formula  symmetry  system  method  E_vac − E_F [eV]
Ba2Pt3  Cmce, no. 64  (010)-oriented surface  r2SCAN+rVV10  2.4
HfNbAl2  I4/mmm, no. 139  (100)-oriented surface  r²SCAN  4.0
Ti2Al2N  P-3m1, no. 164  (01-13)-oriented surface  r²SCAN  4.0
Ni18Ge7Si2  R3m, no. 160  (11-20)-oriented surface, without spin polarization  r²SCAN  4.8
Ni2CuZn2Ga  P4/mmm, no. 123  (110)-oriented surface, without spin polarization  r²SCAN  4.8
YCdGaGe  P-3m1, no. 164  (11-23)-oriented surface  r²SCAN  4.1
Li3Ni2  R-3m, no. 166  (10-11)-oriented surface  PBEsol  2.7
SrIrSi4  Pmma, no. 51  (001)-oriented surface  PBEsol  3.0